LaScNi2Si4 in Amm2 was studied in r²SCAN, where its bare conduction-electron plasma energy E<sub>p</sub> equals 4.35 eV, its smallest principal Drude plasma energy ħω_p equals 3.43 eV, its position of the lowest plasmon resonance equals 15.99 eV, its solar-weighted absorptance of an optically thick sample equals 46 %, its VLT (10 nm film) equals 25 % and its hyperbolic spectral bandwidth Δ(ħω) equals 0.00 eV.
Within r²SCAN, Hf6NbIn5 in Cmmm is found to have a bare conduction-electron plasma energy E<sub>p</sub> of 2.65 eV, a position of the lowest plasmon resonance of 14.26 eV, a solar-weighted absorptance of an optically thick sample of 44 %, a VLT (10 nm film) of 22 %, a hyperbolic spectral bandwidth Δ(ħω) of 0.00 eV and a mean interband ε″ (800–2500 nm) of 41.
VNi<sub>9</sub>Si<sub>2</sub> in P4/mmm, no. 123 was studied in r²SCAN, where its bare conduction-electron plasma energy E<sub>p</sub> equals 2.07 eV, its smallest principal Drude plasma energy ħω_p equals 1.30 eV, its position of the lowest plasmon resonance equals 19.48 eV, its −ε<sub>1</sub>/ε<sub>2</sub> at 633 nm equals 0.29, its solar-weighted absorptance of an optically thick sample equals 34 % and its VLT (10 nm film) equals 14 %.
Within r²SCAN, Sr<sub>2</sub>Pd<sub>3</sub>ZnGa<sub>4</sub> in P-4m2, no. 115 is found to have a bare conduction-electron plasma energy E<sub>p</sub> of 5.00 eV, a smallest principal Drude plasma energy ħω_p of 3.72 eV, a position of the lowest plasmon resonance of 11.86 eV, a −ε<sub>1</sub>/ε<sub>2</sub> at 633 nm of 0.85, a solar-weighted absorptance of an optically thick sample of 28 % and a VLT (10 nm film) of 33 %.
SrVP in P4/nmm was studied in r2SCAN+rVV10, where its bare conduction-electron plasma energy E<sub>p</sub> equals 1.59 eV, its smallest principal Drude plasma energy ħω_p equals 0.85 eV, its position of the lowest plasmon resonance equals 14.65 eV, its solar-weighted absorptance of an optically thick sample equals 57 %, its VLT (10 nm film) equals 40 % and its hyperbolic spectral bandwidth Δ(ħω) equals 0.00 eV.
Within r2SCAN+rVV10, La4ReBr5 in C2/m is found to have a bare conduction-electron plasma energy E<sub>p</sub> of 1.01 eV, a smallest principal Drude plasma energy ħω_p of 0.28 eV, a position of the lowest plasmon resonance of 0.82 eV, an extent of the optically clear region above the plasmon energy of 0.00 eV, a solar-weighted absorptance of an optically thick sample of 73 % and a VLT (10 nm film) of 58 %.
Within r2SCAN+rVV10, Sn4Bi in P21/c is found to have a bare conduction-electron plasma energy E<sub>p</sub> of 6.61 eV, a smallest principal Drude plasma energy ħω_p of 6.41 eV, a position of the lowest plasmon resonance of 13.73 eV, a −ε<sub>1</sub>/ε<sub>2</sub> at 633 nm of 1.7, a solar-weighted absorptance of an optically thick sample of 14 % and a VLT (10 nm film) of 15 %.
YIn in Cmcm was studied in r²SCAN, where its bare conduction-electron plasma energy E<sub>p</sub> equals 3.23 eV, its smallest principal Drude plasma energy ħω_p equals 2.57 eV, its position of the lowest plasmon resonance equals 12.13 eV, its −ε<sub>1</sub>/ε<sub>2</sub> at 633 nm equals 0.01, its solar-weighted absorptance of an optically thick sample equals 51 % and its VLT (10 nm film) equals 40 %.